Computed values

| crystal | space group | theory | calculated Eg [eV] | experimental value |
|---|---|---|---|---|
| pyrite-type titanium dioxide | - | HSE06 | 2.9 | TiO2 (phase not stated): band gap 3.04 eV |
| CsSbCl6 | R-3m | HSE06 | 2.7 | - |